{"formula": "Ni₆O₇", "sg": "P1̄", "xc": "r²SCAN+U", "vibrational contribution to the free energy at 50 K [meV/atom]": 65, "vibrational contribution to the free energy at 100 K [meV/atom]": 64, "vibrational contribution to the free energy at 200 K [meV/atom]": 57, "vibrational contribution to the free energy at 298 K [meV/atom]": 42, "vibrational contribution to the free energy at 600 K [meV/atom]": -38, "vibrational contribution to the free energy at 1000 K [meV/atom]": -202}
{"formula": "silver metaborate", "sg": "I4̄2d", "xc": "DFT-r2SCAN", "ΔE_f [eV/atom]": -1.6}
{"formula": "Ca₃ZnGe₅O₁₄", "sg": "P321", "xc": "DFT-r2SCAN", "rms atomic displacement of calcium per Cartesian direction at 298 K [Å]": 0.096, "rms atomic displacement of zinc per Cartesian direction at 298 K [Å]": 0.088, "rms atomic displacement of germanium per Cartesian direction at 298 K [Å]": 0.080, "rms atomic displacement of oxygen per Cartesian direction at 298 K [Å]": 0.103}
{"formula": "ZrMnP", "sg": "Pnma", "xc": "DFT-r2SCAN", "rms atomic displacement of zirconium per Cartesian direction at 298 K [Å]": 0.057, "rms atomic displacement of manganese per Cartesian direction at 298 K [Å]": 0.063, "rms atomic displacement of phosphorus per Cartesian direction at 298 K [Å]": 0.062}
{"formula": "SrCaAg₂P₂", "sg": "P3̄m1", "xc": "DFT-r2SCAN", "convex hull distance ΔE_hull [meV/atom]": 11, "atomization energy per atom [eV/atom]": 3.60, "D_calc [g/cm3]": 5.09}
{"formula": "HfTi₃N₄", "sg": "Cmmm", "xc": "DFT-r2SCAN", "minimum titanium–nitrogen bond distance d_min [Å]": 2.13, "minimum hafnium–nitrogen bond distance d_min [Å]": 2.19}
{"formula": "Ba₂Hf₇O₁₆", "sg": "R3̄", "xc": "DFT-r2SCAN", "average frequency weighted by the Ba partial VDOS [1/cm]": 128, "average frequency weighted by the Hf partial VDOS [1/cm]": 159, "average frequency weighted by the O partial VDOS [1/cm]": 440}
{"formula": "Er₂MgGe₂", "sg": "P4/mbm", "case": "electron transport", "xc": "r²SCAN + spin-orbit coupling", "remark": "The undoped crystal's own electrons and holes change the coefficient by 10 μV/K or more up to 10²¹ per cm³ at 300 K, up to 10²¹ at 600 K and up to 10²¹ at 900 K, and the second set's often at heavier doping and lower temperature too. Those values, of which some even have their sign reversed, hang on the overlap, and on giving electrons and holes the same relaxation time. r2SCAN can close a real gap. In the DFT code and without spin-orbit coupling, HSE06 gives these bands no gap", "Seebeck coefficient S at T = 900 K and doping concentration 1e+18 cm⁻³ [μV/K]": 6, "Seebeck coefficient S at T = 900 K and doping concentration 1e+19 cm⁻³ [μV/K]": 6, "Seebeck coefficient S at T = 900 K and doping concentration 1e+20 cm⁻³ [μV/K]": 6, "Seebeck coefficient S at T = 900 K and doping concentration 1e+21 cm⁻³ [μV/K]": 6}